First-principles data

Compound	Case	Functional	Remark	net spin magnetization summed over all C sites [electrons]	net spin magnetization summed over all F sites [electrons]	net spin magnetization summed over all Ga sites [electrons]	net spin magnetization summed over all Si sites [electrons]
4H-silicon carbide	complex formed by a gallium substitutional on silicon and interstitial fluorine, 4H phase, net charge -1, total spin 1/2, h site of the Si sublattice, approximate point group C1	PBEsol on HSE06 geometries	this charge is never the stable one	0.82	0.06	0.04	0.07